Relaxed structures from a DFT study of a Ga vacancy near the interface of pseudomorphic Al0.5Ga0.5N on GaN(0001)

They can include metastable forms and reference structures, such as a clean host or a free molecule. Learned potentials proposed many of the starting structures, and made any amorphous part.

A periodic cell (Al40Ga119N160, net moment 1 μB), relaxed in HSE06:
319
Lattice="12.7344 0 0 0 11.0283 0 0 0 25.6158" pbc="T T T"
N 0.001 1.842 0.73
N 3.18 1.839 0.684
N 6.368 1.842 0.721
N 9.549 1.84 0.686
N 1.588 4.597 0.685
N 4.776 4.599 0.727
N 7.956 4.597 0.683
N 11.144 4.599 0.73
N 3.184 7.356 0.729
N 6.364 7.353 0.685
N 9.553 7.356 0.73
N 12.732 7.354 0.685
N 1.593 10.113 0.729
N 4.772 10.11 0.685
N 7.96 10.112 0.732
N 11.14 10.111 0.685
Ga 4.77 0.919 1.335
Ga 7.962 0.925 1.349
Ga 11.137 0.919 1.339
Ga 3.178 3.676 1.337
Ga 6.371 3.681 1.347
Ga 9.545 3.677 1.338
Ga 1.586 6.433 1.338
Ga 7.953 6.433 1.337
Ga 6.361 9.189 1.339
Ga 12.729 9.19 1.339
Ga 1.596 0.924 1.352
Ga 0.004 3.682 1.352
Ga 4.779 6.438 1.351
Ga 11.147 6.439 1.352
Ga 3.187 9.195 1.352
Ga 9.556 9.195 1.353
N 1.593 0.922 3.306
N 4.773 0.92 3.296
N 7.959 0.922 3.304
N 11.14 0.919 3.299
N 0.001 3.679 3.307
N 3.181 3.676 3.297
N 6.368 3.678 3.303
N 9.548 3.677 3.297
N 1.589 6.434 3.298
N 4.776 6.436 3.305
N 7.956 6.434 3.297
N 11.143 6.436 3.306
N 3.184 9.193 3.306
N 6.364 9.191 3.298
N 9.552 9.193 3.307
N 12.731 9.191 3.298
Ga 3.184 1.84 3.936
Ga 6.365 1.839 3.933
Ga 9.55 1.84 3.936
Ga 12.733 1.839 3.934
Ga 1.592 4.597 3.937
Ga 4.774 4.596 3.932
Ga 7.958 4.597 3.936
Ga 11.14 4.596 3.934
Ga 0 7.354 3.937
Ga 3.182 7.353 3.933
Ga 6.367 7.354 3.937
Ga 9.549 7.353 3.934
Ga 1.59 10.11 3.934
Ga 4.775 10.112 3.937
Ga 7.957 10.111 3.933
Ga 11.143 10.111 3.938
N 3.183 1.838 5.893
N 6.366 1.838 5.891
N 9.55 1.838 5.893
N 12.733 1.838 5.892
N 1.591 4.596 5.893
N 4.774 4.595 5.891
N 7.958 4.595 5.893
N 11.141 4.595 5.892
N -0.001 7.353 5.894
N 3.182 7.352 5.892
N 6.366 7.353 5.893
N 9.549 7.352 5.892
N 1.59 10.109 5.892
N 4.774 10.11 5.893
N 7.957 10.11 5.892
N 11.142 10.11 5.894
Ga 1.59 0.919 6.526
Ga 4.774 0.919 6.526
Ga 7.957 0.919 6.526
Ga 11.141 0.92 6.527
Ga 3.183 3.676 6.526
Ga 6.365 3.676 6.526
Ga 9.55 3.676 6.526
Ga 12.733 3.676 6.526
Ga 1.591 6.434 6.527
Ga 4.774 6.433 6.526
Ga 7.958 6.433 6.526
Ga 11.141 6.433 6.526
Ga -0.001 9.191 6.527
Ga 3.182 9.19 6.526
Ga 6.366 9.191 6.527
Ga 9.549 9.19 6.527
N 1.59 0.918 8.485
N 4.774 0.918 8.483
N 7.957 0.918 8.485
N 11.141 0.918 8.483
N 3.182 3.675 8.482
N 6.365 3.675 8.484
N 9.549 3.675 8.483
N 12.732 3.675 8.484
N 1.59 6.433 8.483
N 4.773 6.432 8.484
N 7.957 6.432 8.482
N 11.141 6.432 8.485
N 3.182 9.189 8.485
N 6.366 9.189 8.483
N 9.549 9.189 8.485
N 12.733 9.189 8.483
Ga 3.183 1.838 9.116
Ga 6.364 1.836 9.119
Ga 9.55 1.838 9.116
Ga 12.732 1.837 9.118
Ga 1.591 4.595 9.116
Ga 4.773 4.593 9.118
Ga 7.958 4.595 9.116
Ga 11.14 4.594 9.118
Ga 3.181 7.35 9.119
Ga 9.548 7.35 9.119
Ga -0.001 7.352 9.117
Ga 6.367 7.351 9.116
Ga 1.589 10.107 9.119
Ga 4.775 10.109 9.116
Ga 7.956 10.107 9.119
Ga 11.142 10.109 9.116
N 3.184 1.837 11.073
N 6.363 1.834 11.078
N 9.551 1.837 11.073
N 12.73 1.836 11.077
N 1.592 4.595 11.072
N 4.771 4.591 11.076
N 7.959 4.594 11.071
N 11.139 4.593 11.077
N 3.18 7.348 11.078
N 6.367 7.349 11.071
N 9.546 7.348 11.078
N 0 7.352 11.073
N 1.587 10.106 11.078
N 4.775 10.108 11.073
N 7.955 10.105 11.079
N 11.143 10.108 11.072
Ga 1.591 0.918 11.703
Ga 4.771 0.916 11.716
Ga 7.958 0.918 11.705
Ga 11.139 0.915 11.713
Ga 0 3.676 11.705
Ga 3.18 3.674 11.715
Ga 6.367 3.675 11.705
Ga 9.546 3.675 11.714
Ga 1.588 6.43 11.717
Ga 4.776 6.431 11.707
Ga 7.954 6.428 11.717
Ga 11.142 6.432 11.706
Ga 3.183 9.188 11.704
Ga 6.362 9.184 11.713
Ga 9.552 9.188 11.704
Ga 12.73 9.187 11.716
N 1.619 0.934 13.657
N 4.743 0.898 13.684
N 7.988 0.934 13.661
N 11.113 0.898 13.679
N 0.029 3.693 13.659
N 3.151 3.658 13.679
N 6.396 3.69 13.656
N 9.52 3.659 13.678
N 1.559 6.414 13.683
N 4.805 6.446 13.659
N 7.927 6.411 13.683
N 11.172 6.449 13.66
N 3.21 9.203 13.658
N 6.334 9.164 13.678
N 9.582 9.203 13.657
N 12.702 9.171 13.684
Ga 0.001 1.839 14.276
Al 3.178 1.839 14.258
Ga 6.367 1.842 14.278
Al 9.553 1.839 14.253
Al 1.589 4.593 14.265
Ga 4.778 4.591 14.286
Al 7.954 4.589 14.27
Ga 11.143 4.595 14.279
Ga 3.186 7.348 14.279
Al 6.364 7.343 14.268
Ga 9.55 7.348 14.28
Al 12.732 7.35 14.265
Ga 1.593 10.109 14.277
Al 4.772 10.101 14.257
Ga 7.959 10.101 14.266
Al 11.139 10.107 14.264
N 9.523 1.823 16.145
N 3.146 1.822 16.15
N 6.394 1.846 16.244
N 0.027 1.856 16.235
N 1.556 4.576 16.16
N 4.8 4.603 16.234
N 7.927 4.566 16.158
N 11.171 4.612 16.237
N 6.334 7.323 16.165
N 12.7 7.335 16.161
N 3.211 7.364 16.236
N 9.577 7.365 16.237
N 1.62 10.126 16.237
N 4.743 10.08 16.151
N 7.984 10.114 16.222
N 11.107 10.092 16.162
Al 7.963 0.919 16.744
Al 1.596 0.924 16.796
Ga 4.77 0.915 16.767
Ga 11.131 0.917 16.8
Al 0.004 3.682 16.799
Ga 3.175 3.673 16.805
Ga 9.537 3.673 16.805
Ga 1.581 6.427 16.803
Al 4.779 6.423 16.811
Ga 7.948 6.412 16.816
Al 11.146 6.437 16.799
Al 3.187 9.188 16.797
Ga 6.356 9.175 16.796
Al 9.553 9.189 16.797
Ga 12.723 9.186 16.804
Al 6.372 3.67 16.869
N 8.213 0.809 18.619
N 4.505 0.761 18.685
N 1.607 0.942 18.694
N 0.032 3.703 18.697
N 6.406 3.796 18.695
N 4.792 6.464 18.703
N 11.181 6.459 18.695
N 3.2 9.197 18.695
N 9.591 9.208 18.695
N 11.12 0.908 18.764
N 3.14 3.669 18.766
N 9.528 3.669 18.768
N 1.55 6.418 18.764
N 7.945 6.43 18.774
N 6.334 9.159 18.765
N 12.699 9.177 18.766
Ga 0.004 1.855 19.334
Al 3.125 1.875 19.348
Al 1.583 4.601 19.334
Ga 4.816 4.573 19.328
Al 7.929 4.579 19.333
Ga 11.151 4.611 19.334
Ga 3.183 7.342 19.336
Al 6.36 7.324 19.331
Ga 9.564 7.353 19.335
Al 12.727 7.355 19.334
Ga 1.594 10.117 19.334
Al 11.136 10.113 19.333
Al 9.588 1.877 19.354
Al 4.763 10.035 19.352
Ga 7.957 10.062 19.355
N 3.138 1.828 21.231
N 9.523 1.827 21.234
N 1.553 4.58 21.229
N 7.936 4.59 21.237
N 6.331 7.334 21.23
N 12.698 7.338 21.229
N 4.739 10.079 21.233
N 11.107 10.096 21.229
N 0.029 1.863 21.298
N 4.793 4.627 21.304
N 11.174 4.618 21.3
N 3.206 7.374 21.3
N 9.588 7.375 21.3
N 1.62 10.133 21.298
N 7.991 10.118 21.303
N 6.395 1.853 21.52
Al 6.37 3.731 21.849
Al 1.589 0.926 21.871
Ga 4.726 0.896 21.86
Al 8.008 0.9 21.875
Ga 11.141 0.917 21.871
Al 0.004 3.686 21.869
Ga 3.173 3.685 21.87
Ga 9.54 3.685 21.873
Ga 1.578 6.431 21.868
Al 4.774 6.443 21.865
Ga 7.954 6.436 21.865
Al 11.15 6.44 21.869
Al 3.178 9.19 21.872
Ga 6.357 9.178 21.878
Al 9.565 9.19 21.872
Ga 12.723 9.188 21.866
N 1.624 0.943 23.764
N 4.734 0.899 23.824
N 8.002 0.937 23.769
N 11.11 0.903 23.827
N 0.034 3.7 23.765
N 3.147 3.661 23.828
N 6.402 3.708 23.76
N 9.519 3.661 23.83
N 1.556 6.417 23.827
N 7.926 6.421 23.827
N 4.809 6.46 23.764
N 11.178 6.457 23.765
N 3.216 9.214 23.765
N 6.333 9.174 23.831
N 9.587 9.214 23.765
N 12.7 9.175 23.825
Ga 0.005 1.847 24.395
Al 3.175 1.842 24.402
Ga 6.371 1.849 24.382
Al 9.552 1.843 24.406
Al 1.586 4.597 24.403
Ga 4.778 4.604 24.39
Al 7.957 4.599 24.4
Ga 11.149 4.603 24.395
Ga 3.187 7.358 24.394
Al 6.363 7.351 24.403
Ga 9.557 7.358 24.395
Al 12.73 7.354 24.402
Ga 1.595 10.116 24.394
Al 4.769 10.107 24.404
Ga 7.965 10.11 24.399
Al 11.14 10.111 24.404

A periodic cell (Al40Ga119N160, charge -1, net moment 2 μB), relaxed in HSE06:
319
Lattice="12.7344 0 0 0 11.0283 0 0 0 25.6158" pbc="T T T"
N 0 1.841 0.729
N 3.179 1.837 0.677
N 6.367 1.84 0.714
N 9.548 1.839 0.685
N 1.587 4.595 0.683
N 4.775 4.597 0.723
N 7.956 4.596 0.681
N 11.143 4.598 0.73
N 3.183 7.354 0.727
N 6.363 7.352 0.682
N 9.552 7.355 0.729
N 12.73 7.353 0.684
N 1.591 10.111 0.727
N 4.771 10.109 0.678
N 7.959 10.111 0.728
N 11.139 10.11 0.684
Ga 1.596 0.923 1.343
Ga 4.769 0.918 1.323
Ga 7.959 0.924 1.34
Ga 11.136 0.917 1.333
Ga 0.004 3.68 1.346
Ga 3.178 3.673 1.327
Ga 6.37 3.678 1.338
Ga 9.544 3.676 1.332
Ga 1.585 6.431 1.331
Ga 4.778 6.436 1.342
Ga 7.952 6.432 1.331
Ga 11.146 6.438 1.347
Ga 3.187 9.194 1.342
Ga 6.358 9.188 1.329
Ga 9.554 9.194 1.347
Ga 12.728 9.189 1.332
N 1.592 0.921 3.301
N 4.772 0.919 3.289
N 7.958 0.921 3.3
N 11.139 0.918 3.296
N 0 3.678 3.304
N 3.18 3.675 3.292
N 6.367 3.677 3.298
N 9.547 3.676 3.295
N 1.588 6.433 3.295
N 4.775 6.434 3.301
N 7.955 6.433 3.294
N 11.143 6.435 3.304
N 3.184 9.192 3.301
N 6.363 9.19 3.293
N 9.551 9.192 3.304
N 12.73 9.19 3.296
Ga 3.184 1.839 3.93
Ga 6.364 1.838 3.926
Ga 9.549 1.839 3.932
Ga 12.732 1.838 3.929
Ga 1.592 4.596 3.932
Ga 4.773 4.594 3.926
Ga 7.957 4.596 3.931
Ga 11.14 4.595 3.93
Ga 0 7.353 3.933
Ga 3.181 7.352 3.928
Ga 6.366 7.353 3.931
Ga 9.548 7.352 3.93
Ga 1.59 10.109 3.928
Ga 4.774 10.111 3.93
Ga 7.955 10.11 3.928
Ga 11.142 10.11 3.934
N 3.183 1.838 5.888
N 6.365 1.838 5.886
N 9.549 1.838 5.89
N 12.733 1.838 5.889
N 1.591 4.595 5.89
N 4.774 4.595 5.886
N 7.957 4.595 5.889
N 11.141 4.595 5.889
N -0.001 7.352 5.891
N 3.182 7.352 5.888
N 6.366 7.352 5.889
N 9.549 7.352 5.889
N 1.59 10.109 5.888
N 4.774 10.109 5.888
N 7.957 10.109 5.888
N 11.141 10.109 5.891
Ga 1.59 0.919 6.524
Ga 4.774 0.919 6.523
Ga 7.956 0.919 6.524
Ga 11.141 0.919 6.525
Ga 3.183 3.676 6.524
Ga 6.365 3.675 6.523
Ga 9.549 3.676 6.525
Ga 12.733 3.676 6.524
Ga 1.591 6.433 6.525
Ga 4.773 6.432 6.523
Ga 7.957 6.433 6.524
Ga 11.141 6.433 6.525
Ga -0.001 9.19 6.525
Ga 3.182 9.19 6.524
Ga 6.365 9.19 6.524
Ga 9.548 9.19 6.525
N 1.59 0.918 8.481
N 4.774 0.918 8.478
N 7.957 0.918 8.481
N 11.141 0.918 8.48
N 3.182 3.675 8.478
N 6.365 3.675 8.48
N 9.549 3.675 8.48
N 12.733 3.675 8.482
N 1.59 6.433 8.48
N 4.773 6.432 8.48
N 7.957 6.433 8.479
N 11.141 6.433 8.483
N -0.001 9.19 8.48
N 3.182 9.189 8.481
N 6.366 9.19 8.479
N 9.549 9.189 8.483
Ga 3.184 1.838 9.117
Ga 6.364 1.837 9.12
Ga 9.55 1.838 9.118
Ga 12.732 1.837 9.12
Ga 1.592 4.595 9.118
Ga 4.773 4.593 9.12
Ga 7.957 4.595 9.117
Ga 11.14 4.594 9.12
Ga 0 7.352 9.119
Ga 3.181 7.351 9.121
Ga 6.366 7.352 9.117
Ga 9.548 7.35 9.12
Ga 1.59 10.108 9.121
Ga 4.775 10.109 9.117
Ga 7.956 10.108 9.121
Ga 11.142 10.109 9.118
N 3.185 1.838 11.068
N 6.363 1.835 11.073
N 9.551 1.837 11.071
N 12.731 1.836 11.076
N 1.593 4.595 11.07
N 4.771 4.592 11.074
N 7.959 4.595 11.069
N 11.14 4.593 11.075
N 3.18 7.349 11.076
N 9.547 7.349 11.076
N 0.001 7.353 11.072
N 6.367 7.351 11.068
N 1.588 10.107 11.076
N 4.776 10.109 11.069
N 7.954 10.106 11.077
N 11.144 10.109 11.071
Ga 1.594 0.919 11.711
Ga 4.772 0.916 11.723
Ga 7.956 0.92 11.712
Ga 11.14 0.917 11.719
Ga 0.001 3.676 11.71
Ga 3.181 3.672 11.722
Ga 6.367 3.674 11.711
Ga 9.547 3.675 11.717
Ga 1.589 6.43 11.722
Ga 4.776 6.431 11.711
Ga 7.954 6.43 11.721
Ga 11.143 6.434 11.711
Ga 3.185 9.19 11.712
Ga 6.361 9.186 11.72
Ga 9.551 9.19 11.709
Ga 12.732 9.188 11.723
N 1.622 0.935 13.659
N 4.744 0.899 13.678
N 7.986 0.936 13.661
N 11.113 0.9 13.68
N 0.03 3.693 13.659
N 3.152 3.656 13.679
N 6.396 3.691 13.655
N 9.522 3.659 13.676
N 1.561 6.414 13.683
N 4.805 6.447 13.658
N 7.927 6.414 13.681
N 11.173 6.451 13.66
N 3.213 9.206 13.659
N 6.334 9.167 13.679
N 9.582 9.206 13.658
N 12.704 9.173 13.685
Ga 0.005 1.839 14.286
Al 3.186 1.835 14.28
Ga 6.359 1.841 14.302
Al 9.55 1.839 14.261
Al 1.593 4.591 14.273
Ga 4.779 4.591 14.295
Al 7.954 4.59 14.273
Ga 11.144 4.596 14.285
Al 6.363 7.346 14.276
Al -0.001 7.351 14.272
Ga 3.189 7.352 14.29
Ga 9.55 7.351 14.288
Ga 1.597 10.111 14.29
Al 4.773 10.11 14.28
Ga 7.957 10.105 14.277
Al 11.14 10.108 14.272
N 9.522 1.825 16.15
N 3.15 1.821 16.159
N 0.027 1.856 16.238
N 6.392 1.852 16.245
N 1.557 4.576 16.163
N 4.8 4.604 16.233
N 7.934 4.573 16.154
N 11.173 4.615 16.239
N 6.334 7.323 16.167
N 12.702 7.337 16.165
N 3.212 7.363 16.238
N 9.579 7.37 16.239
N 1.621 10.126 16.243
N 4.744 10.081 16.159
N 7.983 10.118 16.226
N 11.107 10.094 16.166
Al 1.607 0.927 16.815
Al 7.95 0.927 16.76
Ga 11.13 0.921 16.809
Al 0.007 3.681 16.806
Ga 3.18 3.662 16.818
Ga 9.536 3.675 16.81
Ga 1.585 6.425 16.813
Al 4.78 6.42 16.82
Ga 7.946 6.414 16.824
Al 11.148 6.44 16.805
Al 3.195 9.192 16.817
Ga 6.346 9.179 16.81
Al 9.55 9.196 16.805
Ga 12.726 9.189 16.814
Ga 4.773 0.914 16.901
Al 6.377 3.67 16.874
N 8.206 0.819 18.628
N 1.587 0.945 18.706
N 0.03 3.702 18.701
N 6.427 3.843 18.684
N 4.789 6.458 18.709
N 11.181 6.462 18.7
N 3.189 9.168 18.707
N 9.586 9.217 18.701
N 4.593 0.798 18.759
N 11.112 0.912 18.77
N 3.143 3.655 18.772
N 9.533 3.677 18.771
N 1.546 6.405 18.771
N 7.952 6.447 18.779
N 6.323 9.155 18.77
N 12.694 9.176 18.772
Al 3.196 1.814 19.323
Ga 0.008 1.851 19.337
Al 1.591 4.585 19.334
Ga 4.819 4.557 19.321
Al 7.935 4.598 19.331
Ga 11.156 4.613 19.335
Ga 3.182 7.34 19.337
Al 6.352 7.332 19.33
Ga 9.565 7.365 19.336
Al 12.73 7.354 19.335
Ga 1.607 10.122 19.327
Al 4.744 10.113 19.324
Ga 7.934 10.074 19.349
Al 11.132 10.117 19.334
Al 9.579 1.881 19.356
N 3.129 1.823 21.234
N 9.521 1.829 21.239
N 1.551 4.575 21.234
N 7.939 4.594 21.241
N 6.33 7.33 21.233
N 12.697 7.336 21.233
N 4.731 10.066 21.236
N 11.104 10.096 21.233
N 0.023 1.862 21.306
N 4.793 4.62 21.305
N 11.174 4.619 21.304
N 3.202 7.364 21.308
N 9.588 7.377 21.305
N 1.617 10.13 21.301
N 7.987 10.117 21.304
N 6.398 1.853 21.524
Ga 4.73 0.893 21.814
Al 6.37 3.726 21.837
Al 1.59 0.925 21.862
Al 8.001 0.898 21.868
Ga 11.139 0.917 21.868
Al 0.004 3.683 21.867
Ga 3.174 3.67 21.855
Ga 9.539 3.685 21.87
Ga 1.578 6.425 21.864
Al 4.772 6.436 21.859
Ga 7.952 6.439 21.861
Al 11.149 6.441 21.868
Al 3.179 9.186 21.862
Ga 6.344 9.18 21.864
Al 9.56 9.192 21.867
Ga 12.724 9.188 21.86
N 1.62 0.94 23.764
N 4.734 0.896 23.813
N 8.002 0.935 23.768
N 11.108 0.901 23.83
N 0.033 3.699 23.767
N 3.146 3.659 23.826
N 6.403 3.707 23.757
N 9.518 3.659 23.832
N 1.553 6.414 23.829
N 7.926 6.42 23.829
N 4.808 6.457 23.764
N 11.177 6.456 23.767
N 3.212 9.21 23.765
N 6.332 9.171 23.828
N 9.585 9.213 23.766
N 12.696 9.172 23.826
Ga 0.005 1.843 24.388
Al 3.178 1.837 24.386
Ga 6.365 1.843 24.365
Al 9.55 1.841 24.401
Al 1.588 4.594 24.396
Ga 4.777 4.6 24.379
Al 7.955 4.598 24.393
Ga 11.148 4.601 24.39
Ga 3.186 7.355 24.384
Al 6.361 7.351 24.395
Ga 9.555 7.357 24.389
Al 12.73 7.352 24.397
Ga 1.594 10.114 24.385
Al 4.767 10.109 24.388
Ga 7.961 10.108 24.39
Al 11.138 10.109 24.398

A periodic cell (Al40Ga119N160, charge -2, net moment 1 μB), relaxed in HSE06:
319
Lattice="12.7344 0 0 0 11.0283 0 0 0 25.6158" pbc="T T T"
N 0.003 1.84 0.732
N 3.176 1.839 0.682
N 6.371 1.839 0.686
N 9.557 1.84 0.695
N 1.588 4.595 0.684
N 4.773 4.598 0.729
N 7.964 4.598 0.689
N 11.148 4.598 0.732
N 6.365 7.348 0.684
N 3.184 7.352 0.728
N 9.556 7.353 0.732
N 12.732 7.352 0.685
N 1.593 10.11 0.728
N 4.772 10.101 0.683
N 7.962 10.102 0.737
N 11.142 10.108 0.688
Ga 1.6 0.923 1.339
Ga 4.781 0.921 1.296
Ga 7.953 0.927 1.316
Ga 11.14 0.917 1.331
Ga 0.006 3.679 1.341
Ga 3.179 3.672 1.321
Ga 6.372 3.667 1.313
Ga 9.547 3.675 1.329
Ga 1.588 6.43 1.325
Ga 4.779 6.434 1.337
Ga 7.954 6.43 1.327
Ga 11.148 6.436 1.342
Ga 3.189 9.193 1.337
Ga 6.36 9.185 1.324
Ga 9.556 9.193 1.344
Ga 12.731 9.188 1.327
N 1.593 0.919 3.302
N 4.774 0.918 3.279
N 7.96 0.92 3.291
N 11.142 0.917 3.298
N 0.002 3.677 3.304
N 3.18 3.675 3.292
N 6.369 3.675 3.289
N 9.55 3.676 3.297
N 1.589 6.431 3.294
N 4.776 6.435 3.302
N 7.957 6.433 3.295
N 11.145 6.434 3.304
N 3.184 9.19 3.301
N 6.364 9.188 3.294
N 9.554 9.19 3.306
N 12.732 9.188 3.295
Ga 0 1.837 3.924
Ga 3.188 1.837 3.919
Ga 6.365 1.837 3.911
Ga 9.548 1.837 3.921
Ga 1.594 4.595 3.926
Ga 4.776 4.592 3.915
Ga 7.956 4.593 3.92
Ga 11.141 4.594 3.925
Ga 0.001 7.352 3.928
Ga 3.183 7.351 3.922
Ga 6.367 7.353 3.926
Ga 9.549 7.351 3.925
Ga 1.591 10.108 3.923
Ga 4.776 10.113 3.918
Ga 7.957 10.111 3.917
Ga 11.144 10.109 3.929
N -0.001 1.837 5.887
N 3.183 1.837 5.883
N 6.366 1.837 5.879
N 9.55 1.837 5.885
N 1.591 4.595 5.888
N 4.774 4.594 5.88
N 7.957 4.594 5.884
N 11.141 4.595 5.888
N -0.001 7.352 5.889
N 3.182 7.351 5.885
N 6.366 7.352 5.887
N 9.55 7.351 5.887
N 1.59 10.108 5.886
N 4.774 10.109 5.883
N 7.958 10.109 5.882
N 11.142 10.108 5.89
Ga 1.591 0.918 6.517
Ga 4.775 0.919 6.514
Ga 7.956 0.918 6.515
Ga 11.141 0.919 6.519
Ga -0.001 3.675 6.519
Ga 3.184 3.675 6.515
Ga 6.365 3.674 6.514
Ga 9.549 3.675 6.516
Ga 1.591 6.433 6.519
Ga 4.774 6.431 6.516
Ga 7.957 6.432 6.517
Ga 11.141 6.433 6.52
Ga 0 9.19 6.521
Ga 3.183 9.19 6.517
Ga 6.366 9.191 6.515
Ga 9.548 9.19 6.518
N 1.589 0.917 8.476
N 4.773 0.918 8.471
N 7.956 0.918 8.474
N 11.14 0.918 8.475
N 3.181 3.675 8.472
N 6.364 3.674 8.473
N 9.549 3.675 8.474
N 12.732 3.675 8.477
N 1.589 6.433 8.476
N 4.772 6.432 8.474
N 7.957 6.432 8.473
N 11.141 6.433 8.479
N 3.181 9.189 8.476
N 6.365 9.19 8.472
N 9.548 9.189 8.478
N 12.732 9.189 8.477
Ga 3.183 1.837 9.11
Ga 6.363 1.836 9.112
Ga 9.549 1.837 9.111
Ga 12.731 1.836 9.115
Ga 1.591 4.595 9.112
Ga 4.772 4.593 9.113
Ga 7.957 4.594 9.11
Ga 11.139 4.594 9.115
Ga -0.001 7.352 9.116
Ga 3.181 7.35 9.115
Ga 6.365 7.352 9.109
Ga 9.547 7.35 9.115
Ga 1.589 10.107 9.116
Ga 4.774 10.109 9.111
Ga 7.955 10.108 9.115
Ga 11.141 10.108 9.113
N 3.182 1.837 11.06
N 6.361 1.835 11.065
N 9.55 1.837 11.063
N 12.729 1.836 11.07
N 1.59 4.596 11.063
N 4.769 4.592 11.065
N 7.958 4.595 11.061
N 11.139 4.594 11.069
N 3.178 7.349 11.069
N 9.546 7.349 11.07
N -0.001 7.353 11.068
N 6.366 7.351 11.059
N 1.586 10.106 11.07
N 4.774 10.108 11.061
N 7.954 10.106 11.07
N 11.143 10.109 11.066
Ga 1.591 0.919 11.707
Ga 4.77 0.916 11.717
Ga 7.955 0.919 11.707
Ga 11.138 0.916 11.717
Ga -0.001 3.676 11.707
Ga 3.178 3.673 11.715
Ga 6.365 3.675 11.705
Ga 9.546 3.674 11.712
Ga 1.588 6.43 11.72
Ga 4.774 6.432 11.706
Ga 7.952 6.431 11.716
Ga 11.141 6.433 11.709
Ga 3.182 9.19 11.707
Ga 6.36 9.185 11.715
Ga 9.55 9.19 11.707
Ga 12.73 9.188 11.721
N 6.394 3.692 13.644
N 4.803 6.45 13.648
N 1.618 0.934 13.65
N 4.74 0.899 13.669
N 7.984 0.936 13.652
N 11.11 0.9 13.675
N 0.027 3.693 13.653
N 3.147 3.657 13.667
N 9.521 3.659 13.667
N 1.558 6.415 13.678
N 7.925 6.416 13.672
N 11.17 6.451 13.656
N 3.209 9.206 13.651
N 6.333 9.166 13.67
N 9.58 9.206 13.652
N 12.701 9.173 13.681
Ga 0.002 1.838 14.288
Al 3.18 1.836 14.273
Ga 6.356 1.841 14.297
Al 9.546 1.839 14.26
Al 1.59 4.591 14.273
Ga 4.773 4.593 14.286
Al 7.954 4.591 14.266
Ga 11.141 4.595 14.287
Al 6.361 7.346 14.276
Ga 3.187 7.352 14.291
Ga 9.547 7.352 14.29
Al 12.731 7.351 14.274
Ga 1.595 10.112 14.291
Al 4.771 10.107 14.274
Ga 7.954 10.105 14.277
Al 11.137 10.109 14.273
N 3.14 1.825 16.144
N 9.518 1.825 16.144
N 7.938 4.576 16.138
N 4.742 10.075 16.145
N 0.022 1.856 16.235
N 6.387 1.855 16.233
N 1.552 4.577 16.159
N 4.79 4.608 16.215
N 11.17 4.615 16.236
N 6.332 7.321 16.163
N 12.699 7.337 16.163
N 3.208 7.364 16.235
N 9.576 7.371 16.237
N 1.618 10.127 16.239
N 7.979 10.119 16.22
N 11.104 10.095 16.164
Al 1.605 0.929 16.82
Al 7.943 0.93 16.76
Ga 11.124 0.922 16.817
Al 0.004 3.681 16.811
Ga 3.178 3.661 16.819
Ga 9.529 3.674 16.815
Ga 1.583 6.425 16.817
Al 4.779 6.418 16.826
Ga 7.942 6.41 16.831
Al 11.144 6.44 16.809
Al 3.195 9.194 16.822
Ga 6.343 9.18 16.815
Al 9.545 9.197 16.812
Ga 12.723 9.19 16.819
Ga 4.763 0.912 16.89
Al 6.372 3.681 16.859
N 8.211 0.812 18.62
N 6.424 3.881 18.643
N 4.562 0.783 18.726
N 1.577 0.946 18.705
N 0.026 3.701 18.702
N 4.784 6.461 18.709
N 11.178 6.461 18.701
N 3.183 9.163 18.707
N 9.584 9.218 18.702
N 11.105 0.913 18.773
N 3.141 3.654 18.767
N 9.527 3.674 18.77
N 1.542 6.403 18.771
N 7.954 6.451 18.78
N 6.322 9.157 18.768
N 12.691 9.176 18.773
Al 3.198 1.81 19.326
Ga 0.002 1.85 19.345
Ga 4.829 4.548 19.329
Al 1.592 4.582 19.338
Al 7.922 4.593 19.337
Ga 11.149 4.611 19.342
Ga 3.182 7.339 19.344
Al 6.349 7.332 19.335
Ga 9.561 7.368 19.345
Al 12.728 7.352 19.339
Ga 1.607 10.124 19.331
Al 4.74 10.119 19.329
Al 11.128 10.118 19.341
Al 9.566 1.879 19.373
Ga 7.929 10.081 19.368
N 3.136 1.818 21.232
N 9.523 1.824 21.25
N 1.553 4.573 21.235
N 7.935 4.587 21.243
N 6.331 7.328 21.236
N 12.698 7.334 21.235
N 4.732 10.069 21.234
N 11.106 10.094 21.237
N 0.025 1.859 21.311
N 4.801 4.611 21.307
N 11.174 4.617 21.308
N 3.205 7.362 21.312
N 9.588 7.376 21.31
N 1.617 10.127 21.303
N 7.989 10.117 21.314
N 6.414 1.847 21.546
Ga 4.806 0.931 21.796
Al 6.374 3.642 21.84
Al 1.604 0.926 21.862
Al 7.938 0.933 21.877
Ga 11.13 0.918 21.873
Al 0.005 3.68 21.868
Ga 3.186 3.66 21.852
Ga 9.529 3.677 21.871
Ga 1.582 6.421 21.864
Al 4.778 6.423 21.859
Ga 7.947 6.425 21.862
Al 11.148 6.438 21.869
Al 3.189 9.192 21.863
Ga 6.344 9.186 21.863
Al 9.554 9.196 21.873
Ga 12.725 9.188 21.861
N 1.621 0.938 23.767
N 4.714 0.882 23.833
N 8.039 0.914 23.799
N 11.119 0.899 23.837
N 0.035 3.697 23.77
N 3.148 3.657 23.829
N 6.405 3.739 23.783
N 9.52 3.658 23.839
N 1.554 6.411 23.832
N 7.931 6.424 23.833
N 4.807 6.46 23.766
N 11.181 6.452 23.77
N 3.211 9.205 23.767
N 6.334 9.17 23.834
N 9.594 9.206 23.772
N 12.7 9.169 23.829
Ga 6.371 1.84 24.268
Ga 0.01 1.84 24.386
Al 3.187 1.83 24.383
Al 9.555 1.833 24.405
Al 1.593 4.59 24.392
Ga 4.784 4.6 24.377
Al 7.953 4.6 24.396
Ga 11.148 4.597 24.387
Al 12.732 7.35 24.395
Ga 3.188 7.355 24.38
Al 6.362 7.352 24.391
Ga 9.558 7.356 24.386
Ga 1.599 10.114 24.381
Al 4.767 10.114 24.385
Ga 7.968 10.108 24.39
Al 11.141 10.108 24.397
